Computed values

r2SCAN+rVV10 gives atomic N adsorbed on hydroxylated monoclinic ZrO2(-111) (bridging OH: 4.5 nm⁻²) (coverage 0.75 per nm²) a shortest bond from adsorbate N to surface Zr of 2.21 angstrom and a shortest bond from adsorbate N to surface O of 1.40 angstrom.